Simulation summary

sellaite (MgF2), Ba_Mg center by r²SCAN → unpaired electron number in the q = +1 state 1, unpaired electron number in the q = 0 state 0.0
Si2CN4 in Aea2, Ta_Si center by r²SCAN (remark: the spin is unsure) → unpaired electron number in the q = +1 state 0.0, unpaired electron number in the q = 0 state 1, unpaired electron number in the q = -1 state 0.0, unpaired electron number in the q = -2 state 1, unpaired electron number in the q = -3 state 0.0, local magnetic moment on the Ta atom in charge state 0, within its PAW sphere 0.64 μB